Simulation summary

DFT-r2SCAN gives Pb3Sn2HgTe6 (No. 12) (remark: without LO-TO splitting) a highest zone-center phonon frequency of 112 cm-1. MACE-MPA-0 (machine-learned potential) predicts that Cu2SbTe (P-6m2) (remark: without LO-TO splitting) has a highest zone-center phonon frequency of 147 cm-1. DFT-HSE06 gives Sr2IrRuFe2Sn4 (No. 21) a net magnetic moment of 0.67 μB/atom. DFT-PBEsol gives InGaSn2 (P4/mmm) (remark: without LO-TO splitting) a highest zone-center phonon frequency of 127 cm-1. AM05 predicts that IrCu3 (No. 25) has a density of states within about 0.2 eV of the Fermi level of 0.699 states/eV per atom. DFT-r2SCAN predicts that NaPd2 (No. 227) has an electron-phonon coupling constant λ of 0.190 and an electrons' mean free path at 300 K of 14.20 nm. PBEsol+D3 gives Mg2CdZnSe3S (No. 8) (remark: doubtful: it includes the strain energy of another functional's geometry) an energy of mixing from Mg2CdZnSe4 and Mg2CdZnS4 in the I-42m structure of 3.132 meV/atom. DFT-HSE06 predicts that ZnAl2O4 spinel (Fd-3m) (-2.25% uniaxial strain along [110], other dimensions held) has a mean distance to the nearest neighbour of 1.900 Å, a shortest distance from Al to its first shell of neighbours of 1.891 Å and a longest distance from Al to its first shell of neighbours of 1.908 Å. DFT-PBEsol predicts that TiTaAgAl5 (P4/mmm) has a volume of 16.0 Å³/atom. When NaTe (phase not stated) is measured, the formation enthalpy is -41.4 kcal/mol, or -0.898 eV/atom (298 K). r2SCAN+D4 gives NaTe (No. 194) (remark: doubtful: it includes the strain energy of another functional's geometry) a formation energy of -0.84 eV/atom. mBEEF gives BaSrZrPdO6 (No. 216) (remark: doubtful) a hole mass (harmonic mean over directions) of 2.537 m_e. MACE-MPA-0 (machine-learned potential) gives K3NbO4 (No. 139) a bulk modulus of 66 GPa. DFT-r2SCAN predicts that α-NaFeO2-type SrHfN2 (+1% isotropic strain within the (0001) plane) has a strain normal to the (0001) plane of -0.404 %. r2SCAN+rVV10 gives NbPtGe (No. 186) a formation energy of -0.49 eV/atom. DFT-r2SCAN gives wurtzite ZnTe (uniaxial [0001] strain of +1.5%) a mean transverse strain of -0.308 %. revPBE0 predicts that Cd2Hg2ZnSe5 (Cm) has a calculated smallest direct gap of 1.476 eV.